Simulation summary

Within ωB97M-V/SMD//B3LYP-D4, the aqueous reaction with reactants H2O2 and GeHF3 and products H2O and GeF3(OH) (undissociated molecules at 1 mol/L in pure water, no explicit solvent) (remark: checked against only a few measurements) is found to have a Gibbs free energy of reaction at 25 °C of -348.7 kJ/mol and a reaction electronic energy of -365.2 kJ/mol.

Within ωB97M-V/C-PCM//B3LYP-D4, the aqueous reaction with reactants H2O and Si(OH)2(OSiH3)2 and products SiH3(OH) and Si(OH)3(OSiH3) (undissociated molecules at 1 mol/L in pure water, no explicit solvent) (remark: checked against only a few measurements) is found to have a Gibbs free energy of reaction at 25 °C of 6.6 kJ/mol.

Within PBE0-D3(BJ)/SMD//B3LYP-D4, the solution-phase process SiF3(N(SiH3)2) + NH2OH → SiF3(ONH2) + SiH3(NHSiH3) (solvent: water) (undissociated molecules at 1 mol/L in pure water, no explicit solvent) (remark: checked against only a few measurements) is found to have a Gibbs free energy of reaction at 25 °C of -16.4 kJ/mol.

the aqueous reaction with reactants CH3C(O)OOH and Ge(OH)2(GeH3)2 and products CH3COOH and Ge(OH)2(GeH3)(OGeH3) (undissociated molecules at 1 mol/L in pure water, no explicit solvent) was studied in DLPNO-CCSD(T)/CBS//B3LYP-D4 plus ωB97M-V/SMD solvation (remark: checked against only a few measurements), where its Gibbs free energy of reaction at 25 °C equals -386.4 kJ/mol.

the aqueous reaction HF + H11N7Si4 (SMILES N[Si]12N[SiH]3N[SiH](N[SiH](N3)N1)N2) → H12FN7Si4 (SMILES N[SiH]1N[SiH]2N[SiH](N1)N[Si](N)(F)N2) (undissociated molecules at 1 mol/L in pure water, no explicit solvent) was studied in ωB97M-V/SMD//B3LYP-D4 (remark: checked against only a few measurements; the continuum hydrates HF too weakly), where its Gibbs free energy of reaction at 25 °C equals -132.0 kJ/mol and its reaction electronic energy equals -160.2 kJ/mol.

Within r²SCAN-D4/SMD//B3LYP-D4, the aqueous reaction HOOCCOOH + Zn(OH)(OIn(OH)2(H2O))(H2O)2 → Zn(OH)(OC(O)(C(O)(OH)))(H2O)2 + In(OH)3(H2O) (undissociated molecules at 1 mol/L in pure water, no explicit solvent) (remark: checked against only a few measurements) is found to have a Gibbs free energy of reaction at 25 °C of -7.5 kJ/mol.

Within r²SCAN-D4/SMD//B3LYP-D4, the aqueous reaction with reactants CH3C(O)OOH and GeH(OH)(GeH3)2 and products CH3COOH and GeH(OH)(GeH3)(OGeH3) (undissociated molecules at 1 mol/L in pure water, no explicit solvent) (remark: checked against only a few measurements) is found to have a Gibbs free energy of reaction at 25 °C of -354.6 kJ/mol.

Within ωB97M-V/C-PCM//B3LYP-D4, H2O + Hf(OH)3(OAl(OH)2(H2O)) → Al(OH)3(H2O) + Hf(OH)4 (in water) (undissociated molecules at 1 mol/L in pure water, no explicit solvent) (remark: checked against only a few measurements) is found to have a Gibbs free energy of reaction at 25 °C of 16.5 kJ/mol.

the aqueous reaction with reactants HBr and GaCl2(NH2)(H2O) and products NH3 and GaBrCl2(H2O) (undissociated molecules at 1 mol/L in pure water, no explicit solvent) was studied in r²SCAN-D4/SMD//B3LYP-D4 (remark: checked against only a few measurements), where its Gibbs free energy of reaction at 25 °C equals -11.5 kJ/mol.

the reaction of H3PO4 with SiCl(OH)2(NHSiH3) in aqueous solution to form SiH3(NH2) and SiCl(OH)2(OP(O)(OH)2) (undissociated molecules at 1 mol/L in pure water, no explicit solvent) was studied in DLPNO-CCSD(T)/CBS//B3LYP-D4 plus ωB97M-V/SMD solvation (remark: checked against only a few measurements), where its Gibbs free energy of reaction at 25 °C equals -20.9 kJ/mol.

CH3COOH + Mo(O)2(OH)(OMo(O)2(OH)) → Mo(O)2(OH)(OC(O)(CH3)) + Mo(O)2(OH)2 (aqueous phase) (undissociated molecules at 1 mol/L in pure water, no explicit solvent) was studied in DLPNO-CCSD(T)/CBS//B3LYP-D4 plus ωB97M-V/SMD solvation (remark: checked against only a few measurements), where its Gibbs free energy of reaction at 25 °C equals 36.2 kJ/mol.

the aqueous reaction with reactants NH3 and GeH2(GeH3)2 and products GeH4 and GeH2(NH2)(GeH3) (undissociated molecules at 1 mol/L in pure water, no explicit solvent) was studied in ωB97M-V/C-PCM//B3LYP-D4 (remark: checked against only a few measurements), where its Gibbs free energy of reaction at 25 °C equals 38.5 kJ/mol.

Within PBE0-D3(BJ)/SMD//B3LYP-D4, the aqueous reaction with reactants HF and GeH(OH)(SiH3)2 and products H2 and GeF(OH)(SiH3)2 (undissociated molecules at 1 mol/L in pure water, no explicit solvent) (remark: checked against only a few measurements; the continuum hydrates HF too weakly) is found to have a Gibbs free energy of reaction at 25 °C of -37.5 kJ/mol.

Within r²SCAN-D4/SMD//B3LYP-D4, the solution-phase process Si(CH3)3(NHSi(NH2)3) + HF → Si(CH3)3(NH2) + SiF(NH2)3 (solvent: water) (undissociated molecules at 1 mol/L in pure water, no explicit solvent) (remark: checked against only a few measurements; the continuum hydrates HF too weakly) is found to have a Gibbs free energy of reaction at 25 °C of -92.2 kJ/mol.

Within DLPNO-CCSD(T)/CBS//B3LYP-D4 plus ωB97M-V/SMD solvation, the aqueous reaction with reactants SiH(NH2)2(SiH3) and H2O and products SiH(OH)(NH2)2 and SiH4 (undissociated molecules at 1 mol/L in pure water, no explicit solvent) (remark: checked against only a few measurements) is found to have a Gibbs free energy of reaction at 25 °C of -120.7 kJ/mol.

the aqueous reaction H13FSi9 (SMILES F[Si]12[SiH2][SiH]3[SiH2][SiH]([SiH2][SiH]1[SiH2]3)[SiH2]2) + H2O2 → H13FOSi9 (SMILES F[Si]12O[SiH2][SiH]3[SiH2][SiH]([SiH2][SiH]1[SiH2]3)[SiH2]2) + H2O (undissociated molecules at 1 mol/L in pure water, no explicit solvent) was studied in LC-ωPBE-D3(BJ)/SMD//B3LYP-D4 (remark: checked against only a few measurements), where its Gibbs free energy of reaction at 25 °C equals -498.6 kJ/mol.

Within ωB97M-V/SMD//B3LYP-D4, the aqueous reaction with reactants CH3C(O)OOH and GeF(SiH3)3 and products CH3COOH and GeF(SiH3)2(OSiH3) (undissociated molecules at 1 mol/L in pure water, no explicit solvent) (remark: checked against only a few measurements) is found to have a Gibbs free energy of reaction at 25 °C of -442.5 kJ/mol and a reaction electronic energy of -448.8 kJ/mol.

Within r²SCAN-D4/SMD//B3LYP-D4, the aqueous reaction HCl + Zn(OH)(OZn(OH)(H2O)2)(H2O)2 → ZnCl(OH)(H2O)2 + Zn(OH)2(H2O)2 (undissociated molecules at 1 mol/L in pure water, no explicit solvent) (remark: checked against only a few measurements) is found to have a Gibbs free energy of reaction at 25 °C of -42.7 kJ/mol.

the aqueous reaction with reactants HF and GeHF3 and products GeF4 and H2 (undissociated molecules at 1 mol/L in pure water, no explicit solvent) was studied in ωB97M-V/C-PCM//B3LYP-D4 (remark: checked against only a few measurements), where its Gibbs free energy of reaction at 25 °C equals 5.4 kJ/mol.

the aqueous reaction HF + H13FSi9 (SMILES F[Si]12[SiH2][SiH]3[SiH2][SiH]([SiH2][SiH]1[SiH2]3)[SiH2]2) → H14F2Si9 (SMILES F[Si]1(F)[SiH2][SiH]2[SiH2][SiH2][SiH2][SiH]([SiH2]2)[SiH2]1) (undissociated molecules at 1 mol/L in pure water, no explicit solvent) was studied in LC-ωPBE-D3(BJ)/SMD//B3LYP-D4 (remark: checked against only a few measurements; the continuum hydrates HF too weakly), where its Gibbs free energy of reaction at 25 °C equals -91.4 kJ/mol.

Within ωB97M-V/C-PCM//B3LYP-D4, HCl + Zn(OH)(OSn(OH)3)(H2O)2 → SnCl(OH)3 + Zn(OH)2(H2O)2 in aqueous solution (undissociated molecules at 1 mol/L in pure water, no explicit solvent) (remark: checked against only a few measurements) is found to have a Gibbs free energy of reaction at 25 °C of -40.7 kJ/mol.

Within ωB97M-V/SMD//B3LYP-D4, the aqueous reaction with reactants CH3C(O)OOH and GeH2(OH)(GeH3) and products CH3COOH and GeH2(OH)(OGeH3) (undissociated molecules at 1 mol/L in pure water, no explicit solvent) (remark: checked against only a few measurements) is found to have a Gibbs free energy of reaction at 25 °C of -374.1 kJ/mol and a reaction electronic energy of -379.8 kJ/mol.

Within r²SCAN-D4/SMD//B3LYP-D4, the aqueous reaction H3PO4 + W(O)2(OH)(OW(O)2(OH)) → W(O)2(OH)(OP(O)(OH)2) + W(O)2(OH)2 (undissociated molecules at 1 mol/L in pure water, no explicit solvent) (remark: checked against only a few measurements) is found to have a Gibbs free energy of reaction at 25 °C of 15.7 kJ/mol.

the aqueous reaction with reactants HF and Si(OH)2(OSiH3)(CH2CH2CH2NH2) and products SiF(OH)2(CH2CH2CH2NH2) and SiH3(OH) (undissociated molecules at 1 mol/L in pure water, no explicit solvent) was studied in ωB97M-V/SMD//B3LYP-D4 (remark: checked against only a few measurements; the continuum hydrates HF too weakly), where its Gibbs free energy of reaction at 25 °C equals -26.1 kJ/mol and its reaction electronic energy equals -25.4 kJ/mol.

Within DLPNO-CCSD(T)/CBS//B3LYP-D4 plus ωB97M-V/SMD solvation, the aqueous reaction HF + Ga(OH)2(PH2)(H2O) → PH3 + GaF(OH)2(H2O) (undissociated molecules at 1 mol/L in pure water, no explicit solvent) (remark: checked against only a few measurements; the continuum hydrates HF too weakly) is found to have a Gibbs free energy of reaction at 25 °C of -55.8 kJ/mol.

Within PBE0-D3(BJ)/SMD//B3LYP-D4, HCl + Sn(OH)3(OSn(OH)3) → SnCl(OH)3 + Sn(OH)4 (in water) (undissociated molecules at 1 mol/L in pure water, no explicit solvent) (remark: checked against only a few measurements) is found to have a Gibbs free energy of reaction at 25 °C of -70.0 kJ/mol.

Within ωB97M-V/C-PCM//B3LYP-D4, the aqueous reaction with reactants H2O and Ga(OH)2(SbH2)(H2O) and products Ga(OH)3(H2O) and SbH3 (undissociated molecules at 1 mol/L in pure water, no explicit solvent) (remark: checked against only a few measurements) is found to have a Gibbs free energy of reaction at 25 °C of -0.3 kJ/mol.

Within PBE0-D3(BJ)/SMD//B3LYP-D4, the aqueous reaction with reactants H2O and Si(GeH3)3(SiH2OH) and products SiH2(OH)2 and SiH(GeH3)3 (undissociated molecules at 1 mol/L in pure water, no explicit solvent) (remark: checked against only a few measurements) is found to have a Gibbs free energy of reaction at 25 °C of -81.1 kJ/mol.

the aqueous reaction with reactants Cl2 and GeH2(SiH3)2 and products SiH3Cl and GeH2Cl(SiH3) (undissociated molecules at 1 mol/L in pure water, no explicit solvent) was studied in ωB97M-V/C-PCM//B3LYP-D4 (remark: checked against only a few measurements), where its Gibbs free energy of reaction at 25 °C equals -323.3 kJ/mol.

the aqueous reaction with reactants H2O2 and GeH(GeH3)2(SiH3) and products H2O and Ge(OH)(GeH3)2(SiH3) (undissociated molecules at 1 mol/L in pure water, no explicit solvent) was studied in PBE0-D3(BJ)/SMD//B3LYP-D4 (remark: checked against only a few measurements), where its Gibbs free energy of reaction at 25 °C equals -341.3 kJ/mol.

NH3 + Si(OH)3(OSi(OH)3) → Si(OH)3(NH2) + Si(OH)4 (in water) (undissociated molecules at 1 mol/L in pure water, no explicit solvent) was studied in LC-ωPBE-D3(BJ)/SMD//B3LYP-D4 (remark: checked against only a few measurements), where its Gibbs free energy of reaction at 25 °C equals 43.0 kJ/mol.

Within DLPNO-CCSD(T)/CBS//B3LYP-D4 plus ωB97M-V/SMD solvation, the aqueous reaction CH3C(O)OOH + GeH3(GeH3) → CH3COOH + GeH2(OH)(GeH3) (undissociated molecules at 1 mol/L in pure water, no explicit solvent) (remark: checked against only a few measurements) is found to have a Gibbs free energy of reaction at 25 °C of -363.6 kJ/mol.